Calculated properties

e + Si2F6 → F + SiF3SiF2+ + 2e (dissociative ionization, gas phase), parent molecule: hexafluorodisilane
functional: B2GP-PLYP-D3(BJ)//ωB97X-D3(BJ)
remark: not checked against measurements
reaction threshold energy from thermochemistry at 0 K: 14.99 eV

the gas-phase ion-pair formation e⁻ + PHCl → PCl⁺ + H⁻ + e⁻
functional: B2GP-PLYP-D3(BJ)//ωB97X-D3(BJ)
remark: not checked against measurements
reaction threshold energy from thermochemistry at 0 K: 11.60 eV

the gas-phase ion-pair formation e⁻ + ZrCl3(NHMe) → ZrCl3⁻ + NHMe⁺ (rearranged) + e⁻
functional: r2SCAN-D4//ωB97X-D3(BJ)
remark: not checked against measurements; a ground state's spin is unsure
reaction threshold energy from thermochemistry at 0 K: 8.79 eV

the gas-phase ion-pair formation e⁻ + Mo(NtBu)2Cl → Mo(NtBu)2⁺ + Cl⁻ + e⁻
functional: B2GP-PLYP-D3(BJ)//ωB97X-D3(BJ)
remark: not checked against measurements; spin-contaminated
reaction threshold energy from thermochemistry at 0 K: 7.76 eV

gas-phase dissociative electron attachment e⁻ + AcOEt → OAc + C2H5⁻, parent molecule: ethyl acetate
functional: B2GP-PLYP-D3(BJ)//ωB97X-D3(BJ)
remark: not checked against measurements
reaction threshold energy from thermochemistry at 0 K: 4.01 eV

gas-phase ion-pair formation e⁻ + MoCl4(NCMe)2 → MoCl4(NCMe)⁻ + MeCN⁺ + e⁻, NCMe: acetonitrile
functional: ωB97M-V//ωB97X-D3(BJ)
remark: not checked against measurements
reaction threshold energy from thermochemistry at 0 K: 9.79 eV

gas-phase dissociative electron attachment e⁻ + MoMeF5 → MoMeF4 + F⁻
functional: PBE0-D3(BJ)//ωB97X-D3(BJ)
remark: not checked against measurements
reaction threshold energy from thermochemistry at 0 K: -0.09 eV

dissociative electron attachment to gas-phase TiF2Cl yielding Cl⁻ and TiF2
functional: ωB97M-V//ωB97X-D3(BJ)
remark: not checked against measurements
reaction threshold energy from thermochemistry at 0 K: 1.17 eV

Br⁻ formation from gaseous PBr2 by electron-induced ion-pair dissociation, leaving PBr⁺
functional: r2SCAN-D4//ωB97X-D3(BJ)
remark: not checked against measurements
reaction threshold energy from thermochemistry at 0 K: 8.53 eV

gas-phase ion-pair formation e⁻ + SnMeBr → SnMe⁺ + Br⁻ + e⁻
functional: PBE0-D3(BJ)//ωB97X-D3(BJ)
remark: not checked against measurements
reaction threshold energy from thermochemistry at 0 K: 6.98 eV

gas-phase dissociative ionization e⁻ + AlH3(NHMe2) → AlH2(NHMe2) + H⁺ + 2 e⁻
functional: ωB97M-V//ωB97X-D3(BJ)
remark: not checked against measurements
reaction threshold energy from thermochemistry at 0 K: 17.30 eV

gas-phase dissociative electron attachment e⁻ + MoO2(acac)2 → MoO2(acac)⁻ + acac, acac: acetylacetonato
functional: ωB97M-V//ωB97X-D3(BJ)
remark: not checked against measurements; a ground state's spin is unsure
reaction threshold energy from thermochemistry at 0 K: 1.75 eV

the gas-phase dissociative electron attachment e⁻ + GeH → Ge + H⁻
functional: B2GP-PLYP-D3(BJ)//ωB97X-D3(BJ)
remark: not checked against measurements; an atom's spin-orbit lowering may be too small
reaction threshold energy from thermochemistry at 0 K: 2.23 eV

SiH3⁺ + Sb(SiH3) + 2e⁻ fragmentation channel of gas-phase Sb(SiH3)2 under electron impact
functional: B2GP-PLYP-D3(BJ)//ωB97X-D3(BJ)
remark: not checked against measurements
reaction threshold energy from thermochemistry at 0 K: 10.38 eV

e + GeCl2(CO) → Cl + GeCl(CO)+ + 2e (dissociative ionization, gas phase)
functional: CCSD(T)//ωB97X-D3(BJ)
remark: not checked against measurements
reaction threshold energy from thermochemistry at 0 K: 11.02 eV

dissociative electron attachment to gas-phase VOCl yielding O⁻ and VCl
functional: PBE0-D3(BJ)//ωB97X-D3(BJ)
remark: not checked against measurements
reaction threshold energy from thermochemistry at 0 K: 4.84 eV